Computed values

formula & space group & case & functional & remark & result \\
\hline
monoclinic LaNaS₄Sr₂ & #10 & V_S⁰ (next to 1 La, 2 Na and 3 Sr), 32-atom cell & PBEsol & doubtful: the moment doesn't fit the electron count, so bands are partly filled on this k-mesh & M_tot per cell 1.091 μ_B; maximum spin magnetic moment on a single atom 0.055 μ_B \\
Pb3O4 & Pbam & Br substituting for Pb (site 2 of 2), 1 in 12 & PBEsol & doubtful: the moment doesn't fit the electron count, so bands are partly filled on this k-mesh & M_tot per cell 0.898 μ_B; maximum spin magnetic moment on a single atom 0.136 μ_B \\
monoclinic CoH₂O₅S & #15 & N_O (next to 1 H and 1 S), 10% N & OFR2 & doubtful: the moment doesn't fit the electron count, so bands are partly filled on this k-mesh & M_tot per cell 6.36 μ_B; maximum spin magnetic moment on a single atom 2.783 μ_B \\
rhombohedral ordered AlP₀.₄Sb₀.₆ & #160 & V_Sb⁰ (site 1 of 3), 70-atom cell & HSE06 & doubtful & M_tot per cell 1 μ_B \\
trigonal Cd₃Mg₃S₂Se₄ & #156 & As_S (next to 4 Mg), 1 in 8 & PBEsol+SOC & - & M_tot per cell 0.979 μ_B; maximum spin magnetic moment on a single atom 0.260 μ_B; largest absolute orbital contribution to an atom's magnetic moment 0.006 μ_B \\
tetragonal BaLa₂O₅Pd & #127 & Fe_Pd, 1 in 4 & SCAN+rVV10 & - & M_tot per cell 3.999 μ_B; maximum spin magnetic moment on a single atom 3.541 μ_B \\
hexagonal ordered InSe₀.₇₅S₀.₂₅ & #186 & As_Se (site 3 of 3), 1 in 18 & rVV10 & doubtful & M_tot per cell 0.110 μ_B; maximum spin magnetic moment on a single atom 0.028 μ_B \\
D88 pentavanadium trisilicide & - & Nb_V (15-fold site), 1 in 20 & PBEsol & doubtful: two programs disagree under PBEsol & M_tot per cell 0.000 μ_B \\
monoclinic OSrTeZn & #4 & In_Zn, 1 in 8 & r2SCAN & - & M_tot per cell 1 μ_B; maximum spin magnetic moment on a single atom 0.142 μ_B \\
monoclinic F₆MgO₂V₂ & #5 & Fᵢ⁰, 33-atom cell & r2SCAN & - & M_tot per cell 5 μ_B; maximum spin magnetic moment on a single atom 0.800 μ_B \\
BaZrO3 & I4/mcm & V substituting for Zr, 1 in 8 & r²SCAN+rVV10 & - & M_tot per cell 1 μ_B; maximum spin magnetic moment on a single atom 0.840 μ_B \\
wolframite indium tantalate & #13 & P_O (next to 1 In and 2 Ta), 6.25% P & N12 & - & M_tot per cell 1 μ_B; maximum spin magnetic moment on a single atom 0.298 μ_B \\
tetragonal FeRh₄ & #139 & V_Rh⁰ (next to 12 Rh), 25-atom cell & PBEsol & not the ground state; doubtful & M_tot per cell 12.3 μ_B \\
Ga2Al3N5 & I-4m2 & Pb substituting for Al (site 1 of 2), 1 in 15 & HLE17 & - & M_tot per cell 1.01 μ_B; maximum spin magnetic moment on a single atom 0.171 μ_B \\
In5Ga3Se8 & P3m1 & Zn substituting for In (site 5 of 5), 1 in 15 & r²SCAN+D4 & doubtful & M_tot per cell 0.125 μ_B; maximum spin magnetic moment on a single atom 0.015 μ_B \\
Mg2GaPN4 & Pmn21 & Ge substituting for Ga, 1 in 4 & PBEsol & - & M_tot per cell 0.926 μ_B; maximum spin magnetic moment on a single atom 0.136 μ_B \\
tetragonal CoTa₂Ti₂ & #139 & Co_Ta⁰, 25-atom cell & r2SCAN & doubtful & M_tot per cell 3.127 μ_B \\
orthorhombic AlAs₂Na₃ & #72 & V_Al⁰, 48-atom cell & HLE16 & - & M_tot per cell 3.002 μ_B; maximum spin magnetic moment on a single atom 0.364 μ_B \\
monoclinic MgO₂V & #12 & Liᵢ⁰, 32-atom cell & r2SCAN & doubtful & M_tot per cell 0.369 μ_B; maximum spin magnetic moment on a single atom 2.221 μ_B \\
rhombohedral Al₄As₇In₄P & #160 & V_In⁰ (site 1 of 4), 48-atom cell & PBEsol & doubtful & M_tot per cell 0.141 μ_B; maximum spin magnetic moment on a single atom 0.035 μ_B \\
rhombohedral Al₃AsIn₅P₇ & #160 & Sn_P (site 6 of 7), 1 in 28 & r2SCAN & doubtful: the moment doesn't fit the electron count, so bands are partly filled on this k-mesh & M_tot per cell 0.556 μ_B; maximum spin magnetic moment on a single atom 0.119 μ_B \\
zinc-blende MgSe & F-43m & Cr substituting for Mg, 12.5% Cr & r2SCAN & - & M_tot per cell 4 μ_B; maximum spin magnetic moment on a single atom 3.688 μ_B \\
HfTaFe4 & F-43m & neutral Hf vacancy, 24-atom cell & PBEsol & doubtful & M_tot per cell 22.3 μ_B \\
Cd4AsSe2I & I-42m & neutral I vacancy, 32-atom cell & DSH & doubtful & M_tot per cell 0.250 μ_B; maximum spin magnetic moment on a single atom 0.009 μ_B \\
In6AlP5Sb2 & R3m & neutral P vacancy (site 5 of 5), 42-atom cell & r²SCAN+D3(BJ) & doubtful & M_tot per cell 0.375 μ_B; maximum spin magnetic moment on a single atom 0.031 μ_B \\
monoclinic Cu₃O₄Ti & #10 & V_Cu⁰ (site 3 of 3), 32-atom cell & r²SCAN+D3(BJ) & - & M_tot per cell 3 μ_B; maximum spin magnetic moment on a single atom 0.737 μ_B \\
rhombohedral ordered In₀.₄Al₀.₆N & #160 & V_N⁰ (site 4 of 5), 40-atom cell & LDA & doubtful & M_tot per cell 0.466 μ_B; maximum spin magnetic moment on a single atom 0.061 μ_B \\
trigonal Ba₃O₉SrTa₂ & #164 & Re_Ta, 1 in 4 & r2SCAN & - & M_tot per cell 2 μ_B \\
orthorhombic InN₄ScY₂ & #25 & Ti_In, 1 in 4 & PBEsol & doubtful & M_tot per cell 0.170 μ_B; maximum spin magnetic moment on a single atom 0.040 μ_B \\
monoclinic IrK₃LiO₄ & #15 & V_K⁰ (4-fold site), 36-atom cell & r2SCAN & - & M_tot per cell 11 μ_B; maximum spin magnetic moment on a single atom 1.287 μ_B \\
Ba3SrNb2O9 & P-3m1 & As substituting for O (6-fold site), 1 in 18 & mBEEF & doubtful & M_tot per cell 0.376 μ_B; maximum spin magnetic moment on a single atom 0.134 μ_B \\
orthorhombic CuKS₃Th & #63 & V_Th⁰, 36-atom cell & vdW-DF2 & - & M_tot per cell 3.996 μ_B; maximum spin magnetic moment on a single atom 0.258 μ_B \\